Calculated properties

cubic Y<sub>2</sub>O<sub>3</sub> (space group Ia-3), complex formed by an O vacancy defect and an O vacancy defect, charge +1, spin 1/2, about C2 symmetry, nucleus: Y with 5 O at 2.22 to 2.32 Å, 4.19 Å from the atom with the most spin, mean of 2 alike by HSE (remark: hardly checked against measurements for such a metal; the orbital term is left out, and may be large; the isotropic part lacks core polarization) => isotropic ⁸⁹Y hyperfine coupling a -37.8 MHz, axial ⁸⁹Y hyperfine coupling b (A∥ = a + 2b) -2.26 MHz